Computed values

- Hf2Si3 in Pmmn, #59: r²SCAN+rVV10 density 8.95 g cm⁻³, energy relative to competing phases 5 meV/atom, cohesive energy 6.27 eV atom⁻¹, DOS(E_F) 0.31 per eV per atom
- NpB12 in Fm-3m: r²SCAN density 5.81 g cm⁻³, energy relative to competing phases -11 meV/atom, cohesive energy 6.31 eV atom⁻¹, DOS(E_F) 0.28 per eV per atom